At the r2SCAN meta-GGA level, GaZn2PN4 (I-4, #82) shows a formation energy of -0.59 eV per atom.
According to r²SCAN+rVV10, ZrGa2I6 (R-3, #148) has a formation energy of -0.74 eV per atom.
According to r²SCAN+rVV10, TiRh2Te3 (P2_1/m, #11) has a formation energy of -0.52 eV per atom.
According to r²SCAN+rVV10, BaCaPdAl (R3m) has a formation energy of -0.44 eV per atom.
According to r²SCAN+rVV10, a random alloy of MoSe1.273Te0.727 (R3m) has a formation energy of -0.58 eV per atom.
At the r2SCAN meta-GGA level, Ca4GeN4 (P2_1/c, #14) shows a formation energy of -0.99 eV per atom.
At the r²SCAN+rVV10 level, PtNiSr2 (R3m, #160) shows a formation energy of -0.45 eV per atom.
According to r²SCAN+rVV10, a substitutionally disordered alloy of ZnIn2Se3Te (I-4, #82) has a formation energy of -0.66 eV per atom.
According to r²SCAN+rVV10, a substitutionally disordered alloy of SrMg2Sb1.476As0.524 (P-3m1, #164) has a formation energy of -0.98 eV per atom.
According to r²SCAN+U, Mo2Dy2O7 (I4_1/a, #88) has a formation energy of -2.98 eV per atom.
According to r2SCAN meta-GGA, a random alloy of Ag1.5Cu0.5CdGeS4 (Pmn21) has a formation energy of -0.46 eV per atom.
At the r2SCAN meta-GGA level, a substitutionally disordered alloy of CuAl0.25In0.75S2 (I-42d, #122) shows a formation energy of -0.72 eV per atom.
According to r2SCAN meta-GGA, a random alloy of Ba0.892Ca0.108O (Fm-3m) has a formation energy of -2.77 eV per atom.
According to r²SCAN+rVV10, KHg2SO3Cl3 (Cmc2_1, #36) has a formation energy of -1.28 eV per atom.
According to r²SCAN+rVV10, Al2LiNaTe4 (I-42m, #121) has a formation energy of -0.76 eV per atom.
According to r2SCAN meta-GGA, a substitutionally disordered alloy of Ir0.254Rh0.746 (Fm-3m, #225) has a formation energy of -0.02 eV per atom.
At the r²SCAN+rVV10 level, Ga2Te5 (Cc, #9) shows a formation energy of -0.28 eV per atom.
According to r2SCAN meta-GGA, ReNiBa2O6 (Fm-3m, #225) has a formation energy of -2.31 eV per atom.
At the r²SCAN+rVV10 level, Pt2BiSe3 (P-3m1, #164) shows a formation energy of -0.38 eV per atom.
At the r2SCAN meta-GGA level, Y4C7 (P2_1/c, #14) shows a formation energy of -0.45 eV per atom.
At the r2SCAN meta-GGA level, 3R-AgNiO2 (R-3m) shows a formation energy of -0.80 eV per atom.
At the r2SCAN meta-GGA level, a substitutionally disordered alloy of FeAl0.5Si0.5 (Pm-3m, #221) shows a formation energy of -0.25 eV per atom.
According to r²SCAN+rVV10, a random alloy of V1.875Ru0.125O5 (Pmmn) has a formation energy of -2.38 eV per atom.
According to r2SCAN meta-GGA, Ba4SrO5 (I4/m) has a formation energy of -2.79 eV per atom.
At the r2SCAN meta-GGA level, Ga2BiS4 (P4/nnc, #126) shows a formation energy of -0.72 eV per atom.
According to r2SCAN meta-GGA, a random alloy of Y0.25Sr0.75B6 (Pm-3m) has a formation energy of -0.52 eV per atom.
At the r2SCAN meta-GGA level, schafarzikite-type ZnSb2O4 shows a formation energy of -1.48 eV per atom.
According to r²SCAN+rVV10, GeSb6Te10 (R-3m, #166) has a formation energy of -0.12 eV per atom. In experiments on it, the formation enthalpy is -191.51 kJ/mol (layered tetradymite-like, 298 K, silver-saturated, extrapolated from 455-505 K, EMF of galvanic cells).
According to r2SCAN meta-GGA, NbAs (P-6m2, #187) has a formation energy of -0.79 eV per atom.
According to r²SCAN+rVV10, NiNb2Se4S2 (C2/m, #12) has a formation energy of -0.84 eV per atom.
According to r2SCAN meta-GGA, Ti3HfO8 (P-1, #2) has a formation energy of -3.40 eV per atom.
At the r²SCAN+U level, a random alloy of La0.375Y0.625VO3 (P21/c) shows a formation energy of -3.26 eV per atom.